{"compound": "Ir-Al compound IrAl2", "space_group": "P4/mmm, #123", "method": "PBEsol", "volume per atom [Å^3/atom]": 16.9}